DFT results

## wet-etch step in which aqueous F⁻ breaks the Si-Br bond of Si(SiH3)3-Br (a model cluster for silicon previously etched with a halogen), 4 added explicit waters, c(etchant) = 1 mol/L, along the associative path
ωB97M-V/SMD//B3LYP-D4 results
remark: this method missed its lab check
electronic energy of the intermediate relative to the separated reactants (adduct): -108.0 kJ/mol
electronic energy of the product complex relative to the separated reactants: -108.5 kJ/mol